## reaction Ru(acac)3* + H* → Ru(acac)2* + Hacac* on Ru(10-15), Hacac: acetylacetone (enol), acac: acetylacetonate
optB88-vdW//rev-vdW-DF2 results
remark: this method puts whole depositions too far uphill
reaction energy E_rxn, non-interacting separate adsorbates: -0.81 eV